First-principles data

[DD-r²SCANH with spin-orbit coupling] cotunnite (PbCl₂) (Pnma): excess of the least direct gap over the band gap by DD-r2SCANH = 0.17 eV
[DD-r²SCANH with spin-orbit coupling] CaGa₂SiO₆ (C2): excess of the least direct gap over the band gap by DD-r2SCANH = 0.18 eV
[DD-r²SCANH with spin-orbit coupling] TlPbCl₃ (Cmcm): excess of the least direct gap over the band gap by DD-r2SCANH = 0.20 eV
[DD-r²SCANH with spin-orbit coupling] IrSi₃P₃ (P1): excess of the least direct gap over the band gap by DD-r2SCANH = 0.61 eV
[DD-r²SCANH with spin-orbit coupling] CaZn(SeCN)4 (P1): excess of the least direct gap over the band gap by DD-r2SCANH = 0.18 eV
[DD-r²SCANH with spin-orbit coupling] LiGaSi₂N₄ (Pc): excess of the least direct gap over the band gap by DD-r2SCANH = 0.22 eV
[DD-r²SCANH with spin-orbit coupling] CsGaSe2-mC16 (C2/c): excess of the least direct gap over the band gap by DD-r2SCANH = 0.09 eV
[DD-r²SCANH with spin-orbit coupling] clinopyroxene MgGeO3 (C2/c): excess of the least direct gap over the band gap by DD-r2SCANH = 0.13 eV
[DD-r²SCANH with spin-orbit coupling] Ga₃SbSe₂Br₂ (Imm2): excess of the least direct gap over the band gap by DD-r2SCANH = 0.00 eV
[DD-r²SCANH with spin-orbit coupling] LaSF (P4/nmm): excess of the least direct gap over the band gap by DD-r2SCANH = 0.00 eV
[DD-r²SCANH with spin-orbit coupling] vacancy-ordered double perovskite Cs₂TeCl₆: excess of the least direct gap over the band gap by DD-r2SCANH = 0.24 eV
[DD-r²SCANH with spin-orbit coupling] CaHI (P4/nmm): excess of the least direct gap over the band gap by DD-r2SCANH = 0.40 eV